DFT results

We ran DFT (r2SCAN) on ordered CaNi2Sn1.5Ge0.5 (#115) and found that its ρλ along the worst axis is 29.4 ×10⁻¹⁶ Ω m². We ran DFT (r2SCAN) on the Sr-Pd-Bi compound SrPd6Bi4 (#187) and found that its ρλ along the worst axis is 20.1 ×10⁻¹⁶ Ω m². We ran DFT (r2SCAN) on the Ti-Nb compound TiNb7 (#139) and found that its ρλ along the worst axis is 6.95 ×10⁻¹⁶ Ω m². We ran DFT (r2SCAN) on NiTi2S4 (Cm) and found that its ρλ along the worst axis is 427 ×10⁻¹⁶ Ω m². We ran DFT (r2SCAN) on the La-Pd-Al-Sn compound LaPd2AlSn (#129) and found that its ρλ along the worst axis is 46.3 ×10⁻¹⁶ Ω m². When PdRh2Te6 (C2/m) is calculated with r2SCAN+rVV10, the ρλ along the worst axis is 37.0 ×10⁻¹⁶ Ω m². When the Sc-Zr-In compound ScZr3In4 (#123) is calculated with DFT (r2SCAN), the ρλ along the worst axis is 27.0 ×10⁻¹⁶ Ω m² and the transport spin polarization is 2 %. We ran DFT (r2SCAN) on the lanthanum palladium gallium nitride LaPdGaN (#129) and found that its ρλ along the worst axis is 20.7 ×10⁻¹⁶ Ω m². When the Ca-Pd-In compound Ca3Pd3In (#63) is calculated with DFT (r2SCAN), the ρλ along the worst axis is 29.4 ×10⁻¹⁶ Ω m². We ran DFT (r2SCAN) on the Fe-Rh-Cu compound FeRh2Cu2 (#166) and found that its ρλ along the worst axis is 11.9 ×10⁻¹⁶ Ω m² and its transport spin polarization is 42 %. When the Ni-Pt compound Ni2Pt (#63) is calculated with DFT (r2SCAN), the ρλ along the worst axis is 7.89 ×10⁻¹⁶ Ω m² and the transport spin polarization is 13 %. When the barium strontium rhodium phosphide BaSrRhP (#38) is calculated with r2SCAN+rVV10, the ρλ along the worst axis is 272 ×10⁻¹⁶ Ω m². When the gold scandium sulfide AuSc7S5 (#63) is calculated with DFT (r2SCAN), the ρλ along the worst axis is 35.8 ×10⁻¹⁶ Ω m². We ran DFT (r2SCAN) on the Ti-Ni-Sn compound Ti2Ni2Sn (#65) and found that its ρλ along the worst axis is 33.8 ×10⁻¹⁶ Ω m². We ran DFT (r2SCAN) on the molybdenum nickel iridium nitride Mo6Ni3IrN2 (#4) and found that its ρλ along the worst axis is 29.6 ×10⁻¹⁶ Ω m². We ran DFT (r2SCAN) on the Y-Sc-Mg compound YSc2Mg (#71) and found that its ρλ along the worst axis is 24.2 ×10⁻¹⁶ Ω m². We ran DFT (r2SCAN) on the Ta-W-Mo compound TaW3Mo4 (#71) and found that its ρλ along the worst axis is 10.3 ×10⁻¹⁶ Ω m². When the yttrium hafnium arsenide YHfAs2 (#166) is calculated with DFT (r2SCAN), the ρλ along the worst axis is 16.4 ×10⁻¹⁶ Ω m². When the Sr-Pd-In compound Sr2Pd2In (#43) is calculated with DFT (r2SCAN), the ρλ along the worst axis is 47.0 ×10⁻¹⁶ Ω m². When the cobalt ruthenium gallium carbide Co2RuGaC (#123) is calculated with DFT (r2SCAN), the ρλ along the worst axis is 36.2 ×10⁻¹⁶ Ω m². When AgAu4Bi (P6/mmm) is calculated with DFT (r2SCAN), the ρλ along the worst axis is 14.0 ×10⁻¹⁶ Ω m². When the Fe-Co-Ir compound Fe3Co2Ir3 (#47) is calculated with DFT (r2SCAN), the ρλ along the worst axis is 13.1 ×10⁻¹⁶ Ω m² and the transport spin polarization is 38 %. When MgZn12 (I4/mmm) is calculated with DFT (r2SCAN), the ρλ along the worst axis is 12.5 ×10⁻¹⁶ Ω m². When the Sc-Ni-Zn-Ga compound Sc4NiZn2Ga (#166) is calculated with DFT (r2SCAN), the ρλ along the worst axis is 15.7 ×10⁻¹⁶ Ω m².